Computed values

* Cu<sub>4</sub>O<sub>3</sub> (I4<sub>1</sub>/amd, #141): MACE-MPA-0 (machine-learned potential) formation energy from the elements -0.6 eV per atom
* lead(II) selenide (P6<sub>3</sub>mc, #186): LDA (remark: doubtful: it includes the strain energy of another functional's geometry) formation energy from the elements -0.3 eV per atom; vs measured: PbSe (cubic, Fm-3m): formation enthalpy = -103 kJ/mol
* calcium disulfide (I4/mcm, #140): PBEsol formation energy from the elements -1.5 eV per atom
* As<sub>4</sub>SO<sub>3</sub> (P1, #1): LDA (remark: doubtful: it includes the strain energy of another functional's geometry) formation energy from the elements -0.6 eV per atom
* Sr4SSe3 (R-3m): PBEsol formation energy from the elements -2.1 eV per atom
* Co4Ni2Al5In (I4/mmm): PET-OMat-S (machine-learned potential) formation energy from the elements -0.5 eV per atom
* ordered In<sub>0.25</sub>Ga<sub>0.5</sub>Al<sub>0.25</sub>Sb (P3m1, #156): r2SCAN formation energy from the elements -0.2 eV per atom
* WRh<sub>3</sub> (P6<sub>3</sub>/mmc, #194): BEEF-vdW formation energy from the elements -0.3 eV per atom